First-principles data

In8Se (I4/mmm), (110) facet, 16.0 Å film; r2SCAN+SOC; work function: 3.75 eV